DFT results

We ran HSE on a Si-on-N antisite defect paired with a H interstitial defect (Si_N–H_i) in β-Si3N4 (charge +1, spin 1/2, on the N site with 3 Si at a mean 1.74 Å, about Cs symmetry, nucleus: N with 3 Si at 1.72 to 1.75 Å, 2.9 Å from the atom with the most spin, mean of 2 alike) (remark: this charge is never the stable one) and found that its atomic p spin population ρp (PAW sphere) is 0.016 electrons.
We ran HSE on Mg incorporated on the Al sublattice paired with a missing O atom (MgAl–VO) in α-Al2O3 (charge 0, spin 1/2, about C1 symmetry, nucleus: O with 4 Al at 1.85 to 2.00 Å, 1.96 Å from the atom with the most spin) and found that its atomic p spin population ρp (PAW sphere) is 0.025 electrons.
When C incorporated on the O sublattice (CO) in monoclinic Ga2O3 (charge +1, spin 1/2, on the O site with 3 Ga at a mean 1.87 Å, about Cs symmetry, nucleus: O with 4 Ga at 1.91 to 2.07 Å, 2.73 Å from the atom with the most spin, mean of 2 alike) is calculated with HSE (remark: this charge is never the stable one), the atomic p spin population ρp (PAW sphere) is 0.023 electrons.
We ran HSE on a N interstitial defect (N_i) in monoclinic ZrO2 (P2_1/c) (charge +2, spin 1/2, about C1 symmetry, nucleus: N with 2 O at 1.35 to 1.36 Å and 3 Zr at 2.41 to 2.93 Å, part of the defect and with the most spin) and found that its atomic p spin population ρp (PAW sphere) is 0.497 electrons.
When interstitial C in alpha-quartz SiO2 (P3221) (charge +1, spin 1/2, about C1 symmetry, nucleus: O with 1 C at 1.17 Å, part of the defect and with the most spin) is calculated with HSE (remark: a lower, rearranged state exists), the atomic p spin population ρp (PAW sphere) is 0.387 electrons.
We ran HSE on a H interstitial defect paired with a N interstitial defect (H_i–N_i) in monoclinic HfO2 (P2_1/c) (charge -1, spin 1/2, about C1 symmetry, nucleus: O with 3 Hf at 2.03 to 2.06 Å, 4.36 Å from the atom with the most spin) (remark: this charge is never the stable one) and found that its atomic p spin population ρp (PAW sphere) is 0.018 electrons.
We ran HSE on Si incorporated on the N sublattice (SiN) in wurtzite AlN (P6_3mc) (charge 0, spin 1/2, about C1 symmetry, nucleus: N with 4 Al at 1.87 to 1.89 Å, 3.13 Å from the atom with the most spin) and found that its atomic p spin population ρp (PAW sphere) is 0.016 electrons.
We ran HSE on Al incorporated on the Ga sublattice paired with a F interstitial defect (Al_Ga–F_i) in InGaZnO4 (P2/m) (Ga and Zn ordered in rows, charge 0, spin 1/2, about C1 symmetry, nucleus: O with 1 Ga at 1.87 Å and 2 Zn at 1.99 to 2.01 Å, 2.34 Å from the atom with the most spin) and found that its atomic p spin population ρp (PAW sphere) is 0.197 electrons.
We ran HSE on N incorporated on the O sublattice (NO) in HfZrO4 (Pc) (polar orthorhombic phase, Hf and Zr in alternate (001) planes, charge +2, spin 1/2, on the O site with 2 Hf and 1 Zr at a mean 2.11 Å, about C1 symmetry, nucleus: O with 1 N at 1.38 Å, 2 Hf at 2.21 to 2.29 Å and 1 Zr at 2.45 Å, 1.38 Å from the atom with the most spin) and found that its atomic p spin population ρp (PAW sphere) is 0.103 electrons.
When As incorporated on the O sublattice (AsO) in B4 ZnO (charge 0, spin 1/2, about Cs symmetry, nucleus: O with 4 Zn at 1.96 to 1.98 Å, 3.3 Å from the atom with the most spin, mean of 2 alike) is calculated with HSE, the atomic p spin population ρp (PAW sphere) is 0.021 electrons.
When Sc incorporated on the In sublattice (ScIn) in c-In2O3 (charge +1, spin 1/2, on the In site with 6 O at a mean 2.19 Å, about C1 symmetry, nucleus: O with 3 In at 2.10 to 2.28 Å and 1 Sc at 2.17 Å, 2.67 Å from the atom with the most spin) is calculated with HSE, the atomic p spin population ρp (PAW sphere) is 0.108 electrons.
When a missing Si atom (VSi) in Si2N2O (Cmc2_1) (charge -1, spin 1/2, about C1 symmetry, nucleus: O with 2 Si at 1.63 Å, 2.59 Å from the atom with the most spin) is calculated with HSE (remark: this charge is never the stable one), the atomic p spin population ρp (PAW sphere) is 0.038 electrons.